DFT results

the transition state for diffusion of P into the Rh(111) surface, 1.8 P atoms/nm², between its most stable site on the surface and that 2.15 to 4.3 Å deep by rev-vdW-DF2 (remark: the saddle leads to a state with a displaced host atom) -> perpendicular height of phosphorus measured from the outermost atoms of the clean surface -1.01 Å, P–Rh NN distance 2.19 Å, Bader charge on P 0.40 e
atomic P on the Si-terminated hexagonal MoSi2(10-11) surface, most favorable site, 1.4 P atoms nm⁻² by rev-vdW-DF2 -> perpendicular height of phosphorus measured from the outermost atoms of the clean surface 0.64 Å, P–Si NN distance 2.32 Å, P–Mo NN distance 2.74 Å, Bader charge on P -0.89 e